Computed values

DFT (PBEsol) gives ordered Cs0.5K2.5Bi (space group P3m1) an E_form of -0.38 eV/atom.
DFT (PBEsol) predicts that CoGa2Mn3W2 (space group I4mm) has an average volume per atom of 12.4 A^3/atom.